* α-Al₂O₃ [R3̄c], Zr–Zn defect pair (Zr_Al–Zn_Al), charge -1, spin 1/2, about C1 symmetry, nucleus: Zr with 6 O at 1.96 to 2.23 Å, part of the defect and with the most spin: r²SCAN on HSE06 geometries (remark: not checked against measurements) quadrupole coupling eQVzz/h of ⁹¹Zr -39.3 MHz